Simulation summary

Compound  Functional  Remark  Common logarithm of the desorption rate coefficient k_des in s⁻¹ at 200 °C  Common logarithm of the desorption rate coefficient k_des in s⁻¹ at 300 °C  Common logarithm of the desorption rate coefficient k_des in s⁻¹ at 400 °C
cyclo[CH2CH2CH2CH2CH2]* on Al/Cu-terminated θ CuAl2 (101)  detailed balance with unit sticking on rev-vdW-DF2  this method missed its lab check on binding energies  11.9  12.5  12.8